DFT results

r²SCAN+rVV10//rev-vdW-DF2 predicts that HCN* → CH* + N* on Al/Ir-terminated IrAl(110) (remark: not checked against measurements) has a ΔE of reaction with adsorbates at infinite separation of 0.42 eV.
optB88-vdW//rev-vdW-DF2 gives the elementary step CH2C* → CH2* + C* on Al3Sc(111) with mixed Al/Sc termination (remark: not checked against measurements; an adsorbed atom has sunk below the surface) a ΔE of reaction with adsorbates at infinite separation of -0.63 eV.
rev-vdW-DF2//r²SCAN+rVV10 predicts that the reaction MoCl5 → MoCl4* + Cl* at a full inhibitor layer of benzaldehyde (bound by benzaldehyde → C7H5O* + ½ H2; 2.0 per nm²) on clean molybdenum (110) surface (in-plane cell area 1.54 nm²) (remark: not checked against measurements; other bonds change too; the inhibitors move aside, over an unknown barrier) has a ΔE_rxn (separated reactants → adsorbed products) of -4.94 eV.
r²SCAN+rVV10 gives the reaction O-H* + Ru(dmbd)(CO)3 → O-Ru(CO)3(dmbd·H)* (Ru(dmbd)(CO)3 = tricarbonyl(2,3-dimethylbutadiene)ruthenium) at a full inhibitor layer of butylphosphonic acid (bound by BuPO3H2 + OH* → PC4H10O3* + H2O; 3.4 per nm²), less one molecule per cell, on amorphous SiO2 with 4.1 OH per nm² (1.45 nm² cell) (remark: not checked against measurements; one patch of a glass that a learned potential made; the slab has a lower form) a ΔE_rxn (separated reactants → adsorbed products) of 0.22 eV.
optB88-vdW//rev-vdW-DF2 predicts that BH2OC(CH3)(CHC(CH3)(O))* → acac* + BH2* on Ir(111) (acac: acetylacetonate) (remark: not checked against measurements) has a ΔE of reaction with adsorbates at infinite separation of 0.49 eV.
optB88-vdW//rev-vdW-DF2 predicts that SiH3* → SiH2* + H* on Si-terminated TiSi(210) (b < c < a) (remark: not checked against measurements) has a ΔE of reaction with adsorbates at infinite separation of 0.09 eV.
r²SCAN+rVV10 gives the reaction Ru(EtCp)(dmpd) → C14H19Ru* + H* (by C-H scission; Ru(EtCp)(dmpd) = (2,4-dimethylpentadienyl)(ethylcyclopentadienyl)ruthenium) at a full inhibitor layer of 3-hexyne (bound by hexyne → C6H9* + ½ H2; 3.2 per nm²), less one molecule per cell, on clean ruthenium (0001) surface (in-plane cell area 1.57 nm²) (remark: not checked against measurements) a ΔE_rxn (separated reactants → adsorbed products) of 0.06 eV.
RPBE//rev-vdW-DF2 predicts that CH3CCH3* dissociation to CH3CCH2* and H* on C54-phase TiSi2(131) with mixed Si/Ti termination (indexed with a < b < c) (remark: not checked against measurements) has a ΔE of reaction with adsorbates at infinite separation of 0.22 eV.